crystal; case; theory; remark; energy gained by moving H from an interstitial site 7.0 Å into 4H-SiC to the bound site, EF at the conduction-band edge of 4H-SiC [eV]
C_Si + H near the 4H-SiC/SiO2 interface (polar faces); 6.4 Å into the 4H-SiC from interface 2, the C face, (000-1), of 4H-SiC against SiO2; DFT-HSE06; "one site in one model; not checked against measurements"; 0.84